DFT results

formula & system & functional & remark & energy referenced to the AbC AcB stacking order [meV per unit cell] & interlayer distance between facing atomic planes [Å] & electrostatic potential offset between vacuum plateaus (top minus bottom) [mV] \\
\hline
SnSSe/ZrSe2 heterobilayer, SnSSe top layer (S-Sn-Se from below) offset by 1/6 of the cell's long diagonal from AbC CbA stacking & commensurate cell strained to a common lattice, A/B/C lettering from the lowest plane up, upper case for anions, AbC AcB at a shift of 1/3 & r2SCAN+rVV10 & not checked against measurements & 51.81 & 3.439 & 359.3 \\